Simulation summary

crystal & method & remark & reaction energy at infinite separation of the adsorbed species [eV] \\
\hline
reaction Al(C2H5)(EtCp)* → Al(EtCp)* + C2H5* on Al-terminated NiAl(100) & r2SCAN+rVV10//rev-vdW-DF2 & this method puts whole depositions too far uphill; an adsorbate's ring lies on the surface, and has nearly left its metal & -0.44 \\
*AlHF₂ → *AlHF + *F over Pt(111) & r2SCAN+rVV10//rev-vdW-DF2 & this method puts whole depositions too far uphill & 1.22 \\
reaction cyclo[C(CH3)CH(Si)CHCHCH]* → (MeCp)* + Si* on Sc/Si-terminated ScSi(010) (axes c < a < b) & RPBE//rev-vdW-DF2 & not checked against measurements & -1.56 \\
the reaction CH2C(CH2)N* → CH2CN* + CH2* on Hf/N-terminated HfN(100) & optB88-vdW//rev-vdW-DF2 & not checked against measurements & 0.59 \\